1. hexagonal Zr₄C₃Si [#194], neutral silicon vacancy defect, 64-atom supercell, elemental reference states: PET-OMat-S (machine-learned potential) defect formation energy 1.6 eV